Calculated properties

1. C15 LaPt$_2$: SevenNet-0 (machine-learned potential) ΔH$_f$ -1.09 eV per atom
2. NiB (Cmcm), at 6 GPa: LDA density of states within about 0.2 eV of the Fermi energy 0.266 states/eV per atom, average Fermi velocity 4.993 10⁵ m/s